LiAlTe2 (space group #122) | Meep, on r2SCAN+rVV10 with the gap of HSE06 | wire-grid extinction ratio at 193 nm 24.9 dB | wire-grid transmittance at 193 nm 30 %
B3 BeSe | r2SCAN with the gap of HSE06, with independent particles | film's extinction coefficient k at 193 nm 1.55 | film's refractive index n at 193 nm 4.28